DFT results

Formula, Symmetry, Functional, Result
ScNi₂Te₃, "P2₁/m, no. 11", r2SCAN+rVV10, mean Bader charge (Ni) -0.09 e; mean Bader charge (Sc) 1.60 e; mean Bader charge (Te) -0.47 e
CuRh₂Mg₆, "P-3m1, no. 164", r2SCAN, mean Bader charge (Mg) 1.48 e; mean Bader charge (Rh) -3.73 e; mean Bader charge (Cu) -1.42 e
AgK₂, "P6/mmm, no. 191", r2SCAN, mean Bader charge (K) 0.64 e; mean Bader charge (Ag) -1.29 e
Zn₁₆AuLa₂, "R3m, no. 160", r2SCAN, mean Bader charge (La) 1.41 e; mean Bader charge (Au) -0.96 e; mean Bader charge (Zn) -0.12 e
Ga₄Au₂Sr₃, "C2/m, no. 12", r2SCAN, mean Bader charge (Sr) 1.41 e; mean Bader charge (Au) -1.25 e; mean Bader charge (Ga) -0.43 e
ZnNb₄Ge, "P4/mcc, no. 124", r2SCAN, mean Bader charge (Nb) 0.58 e; mean Bader charge (Zn) -1.06 e; mean Bader charge (Ge) -1.25 e
Nb2MoTe6, C2/m, r2SCAN+rVV10, mean Bader charge (Nb) 1.22 e; mean Bader charge (Mo) 0.52 e; mean Bader charge (Te) -0.49 e
NbCrAlO₆, "P4₂nm, no. 102", r2SCAN+U, mean Bader charge (Al) 2.60 e; mean Bader charge (Cr) 2.12 e; mean Bader charge (Nb) 2.93 e; mean Bader charge (O) -1.27 e
CuC10O2N2H8S2, P-1, r2SCAN+rVV10, mean Bader charge (N) -0.74 e; mean Bader charge (H) 0.10 e; mean Bader charge (Cu) 0.95 e; mean Bader charge (C) 0.13 e; mean Bader charge (O) -0.65 e; mean Bader charge (S) -0.11 e
Sn₂InNi₂, "Pmmn, no. 59", r2SCAN, mean Bader charge (Ni) -0.41 e; mean Bader charge (In) 0.40 e; mean Bader charge (Sn) 0.22 e
ordered HfGa₀.₇₅Al₀.₂₅, "Pmm2, no. 25", r2SCAN, mean Bader charge (Hf) 1.30 e; mean Bader charge (Ga) -1.62 e; mean Bader charge (Al) -0.36 e
CuGe₂P₃, "Imm2, no. 44", r2SCAN, mean Bader charge (Cu) 0.27 e; mean Bader charge (Ge) 0.73 e; mean Bader charge (P) -0.57 e
Al₄PdIr₃La₂, "P-4m2, no. 115", r2SCAN, mean Bader charge (La) 1.61 e; mean Bader charge (Ir) -2.99 e; mean Bader charge (Pd) -1.44 e; mean Bader charge (Al) 1.80 e
Tl2AgSn3S8, R3m, r2SCAN+rVV10, mean Bader charge (Tl) 0.65 e; mean Bader charge (Ag) 0.57 e; mean Bader charge (Sn) 1.70 e; mean Bader charge (S) -0.87 e
PdSb₂, "Pnnm, no. 58", r2SCAN, mean Bader charge (Pd) -0.55 e; mean Bader charge (Sb) 0.27 e
C7H5N4Tl, C2/c, r2SCAN+rVV10, mean Bader charge (Tl) 0.79 e; mean Bader charge (C) 0.12 e; mean Bader charge (N) -0.48 e; mean Bader charge (H) 0.05 e
CuAg12In3, P4/mmm, r2SCAN, mean Bader charge (Cu) 0.11 e; mean Bader charge (Ag) -0.12 e; mean Bader charge (In) 0.44 e
NiTbGe, "Pnma, no. 62", r2SCAN, mean Bader charge (Tb) 1.53 e; mean Bader charge (Ni) -0.63 e; mean Bader charge (Ge) -0.90 e
CrRh4AgGa2, P4/mmm, r2SCAN, mean Bader charge (Cr) 1.03 e; mean Bader charge (Rh) -0.54 e; mean Bader charge (Ag) 0.00 e; mean Bader charge (Ga) 0.56 e
Au₃PtBa₇, "Cm, no. 8", r2SCAN, mean Bader charge (Ba) 0.97 e; mean Bader charge (Pt) -1.93 e; mean Bader charge (Au) -1.63 e
Tl3Np2VSe6, C2/m, r2SCAN+rVV10, mean Bader charge (Tl) 0.56 e; mean Bader charge (Np) 1.80 e; mean Bader charge (V) 1.29 e; mean Bader charge (Se) -1.09 e
V₄LiOF₁₁, "P1, no. 1", r2SCAN+U, mean Bader charge (Li) 0.92 e; mean Bader charge (V) 2.11 e; mean Bader charge (O) -1.14 e; mean Bader charge (F) -0.75 e
CuPdHfSc, "F-43m, no. 216", r2SCAN, mean Bader charge (Sc) 1.57 e; mean Bader charge (Hf) 1.48 e; mean Bader charge (Pd) -1.88 e; mean Bader charge (Cu) -1.17 e
C₁₁H₁₁ClNO₅Re, "Pc, no. 7", r2SCAN+rVV10, mean Bader charge (N) -1.35 e; mean Bader charge (H) 0.08 e; mean Bader charge (Re) 1.55 e; mean Bader charge (C) 0.50 e; mean Bader charge (O) -1.18 e; mean Bader charge (Cl) -0.68 e
ZnRh₃Y₄, "P4/mmm, no. 123", r2SCAN, mean Bader charge (Y) 1.59 e; mean Bader charge (Rh) -1.78 e; mean Bader charge (Zn) -1.02 e
Hf₄CaN₅, "R-3m, no. 166", r2SCAN, mean Bader charge (Ca) 1.39 e; mean Bader charge (Hf) 2.12 e; mean Bader charge (N) -1.97 e
Al₃Zr₅, "P6₃/mcm, no. 193", r2SCAN, mean Bader charge (Zr) 0.85 e; mean Bader charge (Al) -1.41 e
CrNi₂S₄, "Imma, no. 74", r2SCAN, mean Bader charge (Ni) 0.72 e; mean Bader charge (Cr) 1.39 e; mean Bader charge (S) -0.71 e
NaCaCrCl6, P-31c, r2SCAN+U+rVV10, mean Bader charge (Na) 0.89 e; mean Bader charge (Ca) 1.60 e; mean Bader charge (Cr) 1.68 e; mean Bader charge (Cl) -0.69 e
C₅H₇Br₃N₂, "P2₁/c, no. 14", r2SCAN+rVV10, mean Bader charge (C) 0.44 e; mean Bader charge (H) 0.14 e; mean Bader charge (N) -1.32 e; mean Bader charge (Br) -0.19 e
Cu2FeCl6, Ima2, r2SCAN+U+rVV10, mean Bader charge (Cu) 0.82 e; mean Bader charge (Fe) 1.62 e; mean Bader charge (Cl) -0.54 e
Al₇AuSr₂, "P-4m2, no. 115", r2SCAN, mean Bader charge (Sr) 1.33 e; mean Bader charge (Au) -2.14 e; mean Bader charge (Al) -0.07 e